Calculated properties

Q: What does ωB97M-V//r2SCAN+rVV10 give for the reaction Ru(CO)3(tmm·H)* + H2 → RuH(CO)3* + tmm·H2 on amorphous SiO$_{2}$ substrate (OH density 4.1/nm²) after the Ru(tmm)(CO)$_{3}$ precursor chemisorbs on O-H* without ligand loss to give O-Ru(CO)$_{3}$(tmm·H)* (A = 1.45 nm² per cell) (remark: not checked against measurements; one patch of a glass that a learned potential made; the slab has a lower form)?
A: The activation barrier (from the adsorbed state) is 1.23 eV, the transition-state energy (relative to the separated reactants) is 1.12 eV, the reaction energy (from the separated reactants to the adsorbed products) is 0.26 eV, the reaction energy (from the separated reactants to the separated products) is 0.77 eV, the reaction energy (from the separated reactants to the separated products, with the surface annealed) is 0.23 eV and the desorption energy of the gaseous product is 0.51 eV.

Task: estimate the HSE06-D3(BJ)//r2SCAN+rVV10 with a ωB97M-V cluster correction result for the reaction Si2H6(g) → Si2H5* + H* (dissociative adsorption) at two bonded surface atoms (bare Si and bare Si) on H-covered Si(110) surface, apart from the reacting sites (A = 1.25 nm² per surface cell) (remark: r2SCAN+rVV10 missed its lab check on barriers).
Answer: activation barrier (from the adsorbed state) 0.41 eV, transition-state energy (relative to the separated reactants) -0.16 eV, reverse barrier 2.30 eV and overall barrier (largest rise from any state to a later one) 0.41 eV